Simulation summary

r2SCAN+SOC predicts that the (010) surface of CaRh2B2 (space group Fddd) (9.2 Å film) has an electronic density of states near the Fermi level (within about 0.2 eV) of 0.361 states/eV per atom.

r2SCAN+SOC gives a (110)-oriented tetragonal Nb4RhPt3 surface (space group P4/mmm) (d_slab = 7.9 Å) an electronic density of states near the Fermi level (within about 0.2 eV) of 1.045 states/eV per atom.

PBEsol+SOC gives a (010)-oriented film of Zr2O (≈8 Å thick, Zr → Sn substitution at the outermost Zr sites) an electronic density of states near the Fermi level (within about 0.2 eV) of 0.501 states/eV per atom.

TASK predicts that hexagonal Hf3Pd2In3 (space group P-62m) has an electronic density of states near the Fermi level (within about 0.2 eV) of 0.544 states/eV per atom.

r2SCAN+rVV10 predicts that the (010) surface of Ba2AgCu (space group P21/m) (6.9 Å film) has an electronic density of states near the Fermi level (within about 0.2 eV) of 0.792 states/eV per atom.

hybrid DFT (HSE06) predicts that a (001)-oriented cubic CoAl12 surface (space group Im-3) (d_slab = 7.4 Å) (remark: doubtful: the k-mesh, or the interpolation on it, may be too coarse) has an electronic density of states near the Fermi level (within about 0.2 eV) of 0.388 states/eV per atom.

hybrid DFT (HSE06) gives a (110)-oriented film of Ca2Sn2AsP (≈12 Å thick, Ca → Sr substitution at the outermost Ca sites) an electronic density of states near the Fermi level (within about 0.2 eV) of 0.225 states/eV per atom.

DFT (r2SCAN) gives a (11-20)-oriented rhombohedral Au3Sb2 surface (space group R-3m) (d_slab = 7.9 Å) an electronic density of states near the Fermi level (within about 0.2 eV) of 0.514 states/eV per atom.